Simulation summary

| formula | space group | theory | mean Bader basin volume (Ta) [Å³] | mean Bader basin volume (Mo) [Å³] |
|---|---|---|---|---|
| Ta2Mo13 | P-1 | DFT (r2SCAN) | 15.0 | 16.1 |